Calculated properties

Crystal, Symmetry, Case, Method, Result
tetragonal Hg₂Cd₂S₂TeSe, "P4/mmm, no. 123", -, r2SCAN+D3(BJ), volume 23.0 Å³/atom
monoclinic CsKLiSb, "P2₁/m, no. 11", -, GGA-PBEsol, mean distance from the K site to its 14 nearest neighbours 4.006 Å
tetragonal K₂ZrCl₄Br₂, "I4/m, no. 87", -, TM, theoretical smallest direct gap 3.354 eV
orthorhombic EuAg, "Pnma, no. 62", -, HSE12s, density of states within about 0.4 eV of the Fermi level 0.530 states/eV per atom; spin polarisation near the Fermi level 15.25 %; largest spin moment on one atom 7.079 μB
cubic WZn₁₂, "Im3̄, no. 204", -, HSE12s, density of states within about 0.4 eV of the Fermi level 0.233 states/eV per atom
orthorhombic CaCdCu₄O₆, "Pmm2, no. 25", on the lattice of SrCaCu4O6, r2SCAN meta-GGA, mean distance to the nearest neighbour 1.987 Å; mean distance from the Cd site to its 8 nearest neighbours 2.598 Å
K2PtI6, P4/mnc, -, GGA-PBEsol, hole mass (harmonic mean over directions) 0.601 m_e
tetragonal CuPN₂, "I4̄2d, no. 122", -, r2SCAN+D3(BJ), onset of strong absorption (10 per μm) 3.521 eV; reflectance at 589 nm 18.79 %; refractive index at 589 nm 2.530; extinction coefficient at 589 nm 0.000; refractive index at 193 nm 2.205; extinction coefficient at 193 nm 0.997